Computed values

ZnTeO4 (space group P2/c), pressurized to 4 GPa by r2SCAN+D3(BJ)-ATM → theoretical E_gap 1.6 eV